DFT results

formula; space group; theory; remark; result
Cd2CuGaSe4; I-42m; HSE06+SOC; -; S (undoped, τ ∝ 1/DOS, 900 K) -698 μV K⁻¹
3R-Ta2CS2; R-3m; r²SCAN+SOC; The undoped crystal's own electrons and holes change the coefficient by 10 μV/K or more up to 10²¹ per cm³ at 300 K, up to 10²¹ at 600 K and up to 10²¹ at 900 K, and the second set's often at heavier doping and lower temperature too. Those values, of which some even have their sign reversed, hang on the overlap, and on giving electrons and holes the same relaxation time. r2SCAN can close a real gap; "S (undoped, τ ∝ 1/DOS, 300 K) 6 μV K⁻¹; S (undoped, τ ∝ 1/DOS, 600 K) 3 μV K⁻¹; S (undoped, τ ∝ 1/DOS, 900 K) 1 μV K⁻¹"
BeP2; P41212; HSE06+SOC; -; S (undoped, τ ∝ 1/DOS, 900 K) -250 μV K⁻¹
BaSb2; P21/m; r²SCAN+SOC; The undoped crystal's own electrons and holes change the coefficient by 10 μV/K or more up to 10²⁰ per cm³ at 300 K, up to 10²⁰ at 600 K and up to 10²⁰ at 900 K, and the second set's often at heavier doping and lower temperature too. Those values, of which some even have their sign reversed, hang on the overlap, and on giving electrons and holes the same relaxation time. r2SCAN can close a real gap; S (undoped, τ ∝ 1/DOS, 300 K) 18 μV K⁻¹
AsCuGeZr; P4/nmm; r²SCAN+SOC; The undoped crystal's own electrons and holes change the coefficient by 10 μV/K or more up to 10²¹ per cm³ at 300 K, up to 10²¹ at 600 K and up to 10²¹ at 900 K, and the second set's often at heavier doping and lower temperature too. Those values, of which some even have their sign reversed, hang on the overlap, and on giving electrons and holes the same relaxation time. r2SCAN can close a real gap; "S (undoped, τ ∝ 1/DOS, 300 K) 3 μV K⁻¹; S (undoped, τ ∝ 1/DOS, 600 K) 6 μV K⁻¹"
AlCuOSe; P4/nmm; r²SCAN+SOC; The undoped crystal's own electrons and holes change the coefficient by 10 μV/K or more up to 10²¹ per cm³ at 300 K, up to 10²¹ at 600 K and up to 10²¹ at 900 K, and the second set's often at heavier doping and lower temperature too. Those values hang on the overlap, and on giving electrons and holes the same relaxation time. r2SCAN can close a real gap. HSE06 gives these bands no gap; S (undoped, τ ∝ 1/DOS, 300 K) 7 μV K⁻¹
CdIn4P4S; R3m; HSE06+SOC; -; S (undoped, τ ∝ 1/DOS, 600 K) -1074 μV K⁻¹
As2Be; P21/c; HSE06+SOC; -; S (undoped, τ ∝ 1/DOS, 600 K) 498 μV K⁻¹
GePdS3; C2/m; r²SCAN+SOC; The undoped crystal's own electrons and holes change the coefficient by 10 μV/K or more up to 10¹⁸ per cm³ at 900 K, and the second set's often at heavier doping and lower temperature too. Those values hang on the gap, and on giving electrons and holes the same relaxation time. r2SCAN usually makes a gap too narrow. HSE06 gives these bands a gap of 2.22 eV; S (undoped, τ ∝ 1/DOS, 600 K) -804 μV K⁻¹
SnSr3Te4; P4/mmm; HSE06+SOC; -; "S (undoped, τ ∝ 1/DOS, 600 K) 15 μV K⁻¹; S (undoped, τ ∝ 1/DOS, 900 K) 30 μV K⁻¹"
Ba2OTe; P4/nmm; r²SCAN+SOC; -; S (undoped, τ ∝ 1/DOS, 900 K) -1072 μV K⁻¹
ZnO; P63mc; r²SCAN+SOC; The undoped crystal's own electrons and holes change the coefficient by 10 μV/K or more up to 10¹⁸ per cm³ at 900 K, and the second set's often at heavier doping and lower temperature too. Those values hang on the gap, and on giving electrons and holes the same relaxation time. r2SCAN usually makes a gap too narrow. HSE06 gives these bands a gap of 2.45 eV; S (undoped, τ ∝ 1/DOS, 600 K) -951 μV K⁻¹
BaSr2Te3; P-3m1; HSE06+SOC; -; S (undoped, τ ∝ 1/DOS, 900 K) -235 μV K⁻¹
CuSrTe3Y; Cmcm; HSE06+SOC; -; S (undoped, τ ∝ 1/DOS, 900 K) -22 μV K⁻¹
CTi2Tl MAX phase; -; HSE06+SOC; -; S (undoped, τ ∝ 1/DOS, 900 K) 7 μV K⁻¹
S3Sb4; R-3m; r²SCAN+SOC; The undoped crystal's own electrons and holes change the coefficient by 10 μV/K or more up to 10²⁰ per cm³ at 300 K, up to 10²¹ at 600 K and up to 10²¹ at 900 K, and the second set's often at heavier doping and lower temperature too. Those values, of which some even have their sign reversed, hang on the overlap, and on giving electrons and holes the same relaxation time. r2SCAN can close a real gap. HSE06 gives these bands no gap; "S (undoped, τ ∝ 1/DOS, 600 K) 16 μV K⁻¹; S (undoped, τ ∝ 1/DOS, 900 K) 16 μV K⁻¹"